First-principles data

[r2SCAN] LaRh2B2N (space group I4/mmm), (100) surface, 9.7 Å film: avg. NN distance rNN = 1.895 Å, z_max − z_min of the slab's atomic positions = 7.698 Å, shortest nearest-neighbor distance = 1.404 Å
[r2SCAN] Ir3Rh (space group I4/mmm), (100) surface, 5.7 Å film: avg. NN distance rNN = 2.641 Å, z_max − z_min of the slab's atomic positions = 3.691 Å, shortest nearest-neighbor distance = 2.621 Å